DFT results

[r2SCAN] InGaZnO4 (P2/m), Se on O's site, with its cations ordered, on the O site with 1 Ga + 3 In neighbours at a mean 2.15 Å, net spin 0 μB at charge +6 and 1 μB at charge +5, in a metastable form at charge +6 (remark: it has rearranged away from the named sites; the same atoms are lower as another defect; one charge is never the lowest (negative U); an unsure charge correction; one vibration describes it poorly; one charge would lose its carrier to a band; from an extrapolated curve; such barriers missed their lab check, and real ones can be far lower): classical capture barrier from the configuration-coordinate curves (electron capture at charge +6) = 0.00 eV, Marcus capture barrier (electron capture at charge +6) = 0.00 eV, Marcus capture barrier (hole capture at charge +5) = 0.71 eV